Within r²SCAN+rVV10, Rb5Te2I2 (Cmce) is found to have an average Rb Bader charge of 0.79 e, an average Te Bader charge of -1.14 e and an average I Bader charge of -0.83 e.

Gold-197 Mössbauer spectra of AuZnGe (F-43m) was studied in r²SCAN, where its quadrupolar splitting for Au equals 0.00 mm/s.

Ni15SnSb4 (P4/mmm) was studied in r²SCAN, where its heat of formation equals -0.10 eV/atom.

Within r²SCAN, TlAc(SeO4)2 (C2/m) is found to have a volume per atom of 18.3 A^3/atom.

Within r²SCAN+U, Ca3Mn2WO9 (P21/c) is found to have a μ_W of 0.05 μB.

BaZrGe3O9 (P-6c2) was studied in r²SCAN, where its calculated direct band gap equals 4.56 eV.

C4H2N2O2STl2 (P21/c) was studied in r²SCAN+rVV10, where its distance between the nearest thallium and nitrogen atoms equals 2.80 angstrom.

LaInMo2O8 (P-3m1) was studied in r²SCAN+U shifted to the HSE06 gap, where its refractive index at 589 nm (E ⊥ c) equals 1.97 and its refractive index for 589 nm light polarised parallel to the c-axis equals 2.00.